Within RPBE//rev-vdW-DF2, the reaction Ir(EtCp)* + O* → Ir* + cyclo[C(CH2CH3)(O)CHCHCHCH]* on Ir(211) (remark: the saddle is only one stage's, and another may be higher; DFT didn't follow the whole path) is found to have an energy barrier measured from the isolated adsorbed reactants of 3.28 eV.

the conversion of adsorbed CHCHCHCHC and adsorbed oxygen into adsorbed CHCCHCHC and adsorbed OH on Ru(10-11) was studied in RPBE//rev-vdW-DF2, where its energy barrier measured from the isolated adsorbed reactants equals 1.74 eV.

Within r²SCAN+rVV10//rev-vdW-DF2, the elementary step cyclo[C(CHC)CCHCHCH]* + O* -> cyclo[C(CHC)CCCHCH]* + OH* on the Rh(211) surface (remark: the same calculation in rev-vdW-DF2 missed its lab check; the slab's lower magnetic state isn't used) is found to have an energy barrier measured from the isolated adsorbed reactants of 1.52 eV.

the reaction of adsorbed AlI with adsorbed H to form adsorbed Al and adsorbed HI on Mo(111) was studied in RPBE//rev-vdW-DF2 (remark: only an estimate, as no saddle converged), where its energy barrier measured from the isolated adsorbed reactants equals 2.35 eV.

Within rev-vdW-DF2, the reaction SiN(CH3)2* + H* → HN(CH3)2* + Si* on Si-terminated tetragonal MoSi2(112) (remark: this method missed its lab check; the saddle is only one stage's, and another may be higher; DFT didn't follow the whole path) is found to have an energy barrier measured from the isolated adsorbed reactants of 1.09 eV.